- Ir5Ni2Si2Ge2 (space group No. 156): PET-OMat-S (machine-learned potential) volume 14.2 A^3/atom
- scandium oxychloride (space group No. 59): r²SCAN+D3(BJ) volume 18.4 A^3/atom
- Rb2CsNbO4 (space group No. 40): PBEsol volume 24.8 A^3/atom
- C6H4F4Br2P2 (space group No. 2): LDA volume 14.1 A^3/atom